First-principles data

β-gallia, iron-for-gallium substitution (Fe(Ga)), octahedral Ga site, charge +1, 2 unpaired electrons, no free-carrier scattering, averaged over directions
functional: r2SCAN + T-matrix and Boltzmann transport
remark: this method missed its lab check on dopants that give free carriers; the defect's scattering is probably a little low; leaves out scattering by the defect's spin or reorientation; the change in the bonds probably reaches beyond the atoms calculated
lattice thermal conductivity at 300 K (1e17 defects/cm³): 18.7 W/(m K)
lattice thermal conductivity at 300 K (1e18 defects/cm³): 18.7 W/(m K)
lattice thermal conductivity at 300 K (1e19 defects/cm³): 18.6 W/(m K)
lattice thermal conductivity at 300 K (1e20 defects/cm³): 17.7 W/(m K)
lattice thermal conductivity at 300 K (1e21 defects/cm³): 13.4 W/(m K)

monoclinic hafnium dioxide (space group P2_1/c, monoclinic), magnesium interstitial (Mg(i)), charge +2, no free-carrier scattering, 1e20 defects/cm³, averaged over directions
functional: PBEsol (partly with r2SCAN force constants) + T-matrix and Boltzmann transport
remark: the same calculation in r2SCAN missed its lab check on dopants that give free carriers; the defect's scattering is probably a little low; the host's anharmonic force constants fit less well than usual
lattice thermal conductivity at 300 K (free paths limited by boundaries to 20 nm): 4.53 W/(m K)
lattice thermal conductivity at 300 K (free paths limited by boundaries to 100 nm): 6.81 W/(m K)
lattice thermal conductivity at 300 K (free paths limited by boundaries to 1000 nm): 9.45 W/(m K)

4H-carborundum, lithium-for-carbon substitution (Li(C)), 4H polytype, quasi-cubic (k) C site, charge +1, Li relaxed off the site, like an interstitial beside a vacancy, no free-carrier scattering, 1e20 defects/cm³, averaged over directions
functional: r2SCAN + T-matrix and Boltzmann transport
remark: this method missed its lab check on dopants that give free carriers
lattice thermal conductivity at 300 K (with only the defect's mass change): 424 W/(m K)